MgNi3B2 (P6422), dilute O solute on B's site
functional: r2SCAN
remark: with a chemical potential of -0.82 eV for the replaced atom
E_sol relative to the pure solute element: -0.25 eV

antiperovskite BiMg₃N, Co substitutional on Mg (Co_Mg), defect formation energy minimized over growth conditions
functional: r2SCAN with HSE06 band edges
formation energy with the Fermi level at midgap: 1.57 eV

LaOS (Cmce), S monovacancy (V_S), defect formation energy minimized over growth conditions
functional: r2SCAN with HSE06 band edges
formation energy (charge 0, Fermi level at VBM): 0.68 eV
formation energy (charge -1, Fermi level at VBM): 2.33 eV
formation energy (charge -2, Fermi level at VBM): 4.20 eV

SrSnO3 (Imma)
functional: r2SCAN
formation energy per atom: -2.48 eV atom⁻¹

Cr₂Zr (I4₁/amd), (101) face, terminated by half a plane of Cr over Zr
functional: r2SCAN
work function Φ: 3.15 eV

AsMgPd₅ (P4/mmm), (112) face, terminated by 2 Pd over MgPdAs
functional: r2SCAN
specific surface energy: 1.33 J/m2

AlH₄Th₂ (I4/mcm), (101) face, terminated by H over H
functional: r2SCAN
work function Φ: 3.29 eV

SrV2O6 (C2/m), Mo on V's site
functional: r2SCAN with HSE06 band edges
remark: The perfect crystal gains by a distortion that a defect or a carrier set off in another calculation, so it is probably unstable at 0 K, and these numbers are for the undistorted form
no. of unpaired electrons for defect charge +1: 0.00
no. of unpaired electrons for defect charge 0: 1

Ag₃AuSe₂ (I4₁32), Sr substitutional on Ag (Sr_Ag)
functional: r2SCAN with HSE06 band edges
(+/0) defect level above the top of the valence band: 0.88 eV
(+/0) defect level below the bottom of the conduction band: 0.01 eV

CdCl2-type Cl₂Ni (R-3m), interstitial Ni (Niᵢ) diffusion, ion charge: 2, path: the easiest
functional: r2SCAN+U+rVV10 on a learned potential's paths
Em: 1.39 eV

CoₓMg₁₋ₓCrO₄ (x = 0.25) (Cmcm), disordered solid solution
functional: r2SCAN+U
average volume per atom: 12.0 Å³/atom

Co₂InY₂ (Cmmm), (010) face, terminated by Y over Co and, on the other side, terminated by In over Y
functional: r2SCAN
mean surface energy γ: 1.14 J/m2
mean tensile surface stress τ (in-plane average): 0.7 N/m

MoO₇Sc₃ (C222₁), neutral Mo monovacancy (V_Mo), Mo-rich chemical potentials
functional: r2SCAN+U
remark: Another defect let the crystal relax to a form that is 12 meV per atom lower, so the crystal is unstable at 0 K
E_form: 4.89 eV

GePRb₃Se₇ (P-1), Br substitutional on Se (Br_Se), site multiplicity 2, Wyckoff letter i, coordinates 0.47, 0.48, 0.7
functional: HSE06
(+/0) defect level above the top of the valence band: 1.18 eV
(+/0) defect level below the bottom of the conduction band: 1.32 eV
(0/−) defect level above the top of the valence band: 1.28 eV
(0/−) defect level below the bottom of the conduction band: 1.22 eV

NaCl-type HRh, (100) face, terminated by HRh over HRh
functional: r2SCAN
mean in-plane tensile surface stress: 4.2 N/m

SrCa4P8 (C2/m), interstitial H, in the growth that favours it most
functional: r2SCAN with HSE06 band edges
remark: further charges may be stable
formation energy (charge +1, Fermi level at VBM): 0.19 eV
formation energy (charge -1, Fermi level at VBM): 2.91 eV

AlV2O4 (I41/amd), (110) surface, ending in V2O4 over Al
functional: r2SCAN
work function Φ: 4.03 eV

Bi₂O₁₃P₄ (C2/c), La substitutional on Bi (La_Bi), defect formation energy minimized over growth conditions
functional: r2SCAN with HSE06 band edges
remark: further charges may be stable
formation energy (charge +1, Fermi level at VBM): -1.04 eV
formation energy (charge 0, Fermi level at VBM): 0.04 eV

BaMg₂P₂ (P-3m1), (0001) face, terminated by Mg over P
functional: r2SCAN+rVV10
calculated surface band gap: 1.45 eV

Mo₂O₉Zn₃ (P2₁/m), (100) face, terminated by 2 O over O, Zn and Mo, from the bulk band edges
functional: r2SCAN
VBM depth below vacuum: 7.22 eV

CaGa₂Se₄ (I422), Ga antisite on the Se site (Ga_Se)
functional: r2SCAN+rVV10 with HSE06 band edges
remark: further charges may be stable
(0/−) defect level above the top of the valence band: 1.75 eV
(0/−) defect level below the bottom of the conduction band: 0.88 eV

Nd₂Te₃ (Pnma), (100) face, terminated by Te over Nd and Te
functional: r2SCAN+rVV10
remark: 4f levels left out
calculated surface band gap: 0.14 eV

AgNa₃O₂ (Ibam), Ag self-interstitial (Agᵢ)
functional: r2SCAN with HSE06 band edges
remark: further charges may be stable
no. of unpaired electrons for defect charge +1: 0.00
no. of unpaired electrons for defect charge 0: 1

HfO₄Zr (Pc), Al-Ga pair (Al_Hf–Ga_Hf), modeled as an ordered alloy
functional: HSE06
remark: the host may rearrange around Al_Hf–Ga_Hf(0)
metastable (0/−) defect level above the top of the valence band: 2.03 eV
metastable (0/−) defect level below the bottom of the conduction band: 3.55 eV